DFT (r2SCAN) run on InAlPSb (R3m), (11-20) surface, slab thickness = 6.5 Å finished: γ_surf = 0.7 J/m^2
DFT (r2SCAN) run on Pb2GeSn (R3m) finished: cell parameter a = 4.627 Å, cell length c = 22.85 Å
rev-vdW-DF2 run on 1T-HfSe2 finished: harmonic mean of the directional hole effective masses = 0.368 m_e
hybrid DFT (HSE06) run on Na2ReI3Br3, sheet finished: calculated band gap Eg = 2.5 eV
LAK run on quartz (SiO2) (P3_121), (0001) surface, slab thickness = 12.7 Å (remark: doubtful: it includes the strain energy of another functional's geometry) finished: γ_surf = 2.6 J/m^2; vs lab value: SiO2 (quartz, P3121): mean surface energy = 0.78 J/m² (powder)
Buckingham (force field) run on rutile TiO2 (P42/mnm), (001) surface, 4.5 Å film finished: γ_surf = 2.5 J/m^2; vs lab value: TiO2 (rutile, P42/mnm): mean surface energy = 2.2 J/m² (calorimetry)
RPBE run on marcasite-type RuSb2, Pb dopant on a Sb site (Pb_Sb), site fraction 1/16 (remark: doubtful) finished: ΔE_sub = 1.1 eV
DFT (PBEsol) run on intermetallic HfTi3 (P4/mmm), (110) surface, slab thickness = 10.6 Å (remark: doubtful: it includes the strain energy of another functional's geometry) finished: γ_surf = 1.7 J/m^2
LAK run on cubic BaSnO3 finished: GH = 101.8 GPa, modulus of elasticity (Hill average) = 251.2 GPa, elastic constant C11 = 280.2 GPa, elastic constant C12 = 95.18 GPa, elastic constant C44 = 108.6 GPa; vs lab value: shear modulus = 99.9 GPa (cubic, ceramic, 298 K, about 95% dense), Young's modulus = 244 GPa (cubic, ceramic)
GLLB-SC run on Hf2GeN4 (Imma) finished: harmonic mean of the directional hole effective masses = 0.682 m_e
DFT (PBE) run on yttrium scandium tantalum oxide (YScTa2O8) (P2) finished: GH = 55.95 GPa, modulus of elasticity (Hill average) = 149.1 GPa, Poisson's ratio (Voigt–Reuss–Hill average) = 0.333
HSE06@PBE run on strontium cadmium phosphide (SrCd2P2) (P-3m1), (0001) surface, slab thickness = 22.0 Å finished: conduction band minimum below the vacuum level = 3.3 eV